Formula; Space group; System; Theory; Remark; Activation energy of diffusion at a fixed vacancy concentration [eV]
TaC; Fm-3m, cubic; vacancy-mediated sodium diffusion, occupying the Ta lattice site, associated with a missing Ta atom; optB86b-vdW on r2SCAN geometries; the same calculation in r2SCAN missed its lab check; 5.51
NbB2; P6/mmm, hexagonal; vacancy-mediated osmium diffusion, occupying the Nb lattice site, associated with a missing Nb atom; PBEsol on r2SCAN geometries; the same calculation in r2SCAN missed its lab check; 4.83
AuAl2; Fm-3m, cubic; vacancy-mediated scandium diffusion, occupying the Al lattice site, associated with a missing Al atom; optB86b-vdW on r2SCAN geometries; the same calculation in r2SCAN missed its lab check; 0.81
Mo2C; Pbcn, orthorhombic; vacancy-mediated calcium diffusion, replacing molybdenum, paired with a molybdenum vacancy, with a < c < b; optB86b-vdW on r2SCAN geometries; the same calculation in r2SCAN missed its lab check; 2.43
NbSi2; P6_222, hexagonal; vacancy-mediated cadmium diffusion, occupying the Si lattice site, associated with a missing Si atom; r²SCAN; this method missed its lab check; 0.72
ZrB2; P6/mmm, hexagonal; vacancy-mediated niobium diffusion, occupying the Zr lattice site, associated with a missing Zr atom; r²SCAN; "this method missed its lab check; may not be converged with the cell's size"; 6.34
OsAl; Pm-3m, cubic; vacancy-mediated calcium diffusion, occupying the Al lattice site, associated with a missing Al atom; optB86b-vdW on r2SCAN geometries; "the same calculation in r2SCAN missed its lab check; an upper bound"; 3.40
Ti3SiC2; P6_3/mmc, hexagonal; vacancy-mediated iron diffusion, occupying the Si lattice site, associated with a missing Si atom; RPBE on r2SCAN geometries; "the same calculation in r2SCAN missed its lab check; a lower path may be missing"; 0.81